| compound | space group | case | functional | change in formation energy at a hydrostatic volume change of -1.5% (charge -1, Fermi level at the valence band top) [meV] | change in formation energy at a hydrostatic volume change of +1.5% (charge -1, Fermi level at the valence band top) [meV] | change in formation energy at -2% biaxial strain in the (001) plane in the most favourable orientation (charge -1, Fermi level at the valence band top) [meV] | change in formation energy at +2% biaxial strain in the (001) plane in the most favourable orientation (charge -1, Fermi level at the valence band top) [meV] | change in formation energy at -1% strain under uniaxial stress along [110] in the most favourable orientation (charge -1, Fermi level at the valence band top) [meV] | change in formation energy at +1% strain under uniaxial stress along [110] in the most favourable orientation (charge -1, Fermi level at the valence band top) [meV] |
|---|---|---|---|---|---|---|---|---|---|
| zinc-blende GaAs | F-43m | Rh on Ga's site, in its lowest form at each charge | HSE06 | -5 | 4 | -98 | -137 | -62 | -33 |